We ran r2SCAN+rVV10 on the (120) face of orthorhombic lithium mercury tin telluride (Li2HgSnTe4) (No. 31) and found that its surface formation energy is 0.27 J/m^2.

When Co12Pd4N3 (I4/mmm) is calculated with DFT (r2SCAN), the formation enthalpy is 0.01 eV atom⁻¹.

We ran r2SCAN+rVV10 on In3SbS4 (P21/m) and found that its formation enthalpy is -0.62 eV atom⁻¹.

We ran DFT (r2SCAN) on tetragonal Zn2InAsN4 (No. 82) and found that its net spin moment is 0.00 μB per atom.

We ran DFT (r2SCAN) on monoclinic GeRuO4 (No. 12) and found that its net spin moment is 0.00 μB per atom.

We ran DFT (r2SCAN) on orthorhombic niobium molybdenum oxide (Nb2MoO6) (No. 60) and found that its volume is 11.4 Å³/atom.

We ran r2SCAN+U+rVV10 on orthorhombic V2OCl4 (No. 59) and found that its formation enthalpy is -1.73 eV atom⁻¹.

We ran r2SCAN+rVV10 on ScC3Bi4 (P4/mmm) and found that its calculated density is 7.22 g/cm³, its ΔE vs. competing phases is 800 meV atom⁻¹, its crystal binding energy relative to isolated atoms is 4.11 eV atom⁻¹ and its DOS at the Fermi level is 0.57 per eV per atom.

We ran DFT (r2SCAN) on monoclinic Bi2Te2O7 (No. 12) and found that its incompressibility is 34 GPa.

We ran DFT (r2SCAN) on hexagonal ReRu intermetallic (No. 187) and found that its calculated density is 16.95 g/cm³, its ΔE vs. competing phases is 15 meV atom⁻¹, its crystal binding energy relative to isolated atoms is 7.00 eV atom⁻¹ and its DOS at the Fermi level is 0.71 per eV per atom.

When Bi3O2S2Cl (I4mm) is calculated with hybrid DFT (HSE06), the calculated bandgap is 1.25 eV.

When orthorhombic cadmium scandium oxide (Cd2Sc2O5) (No. 74) is calculated with DFT (r2SCAN), the volume is 13.1 Å³/atom.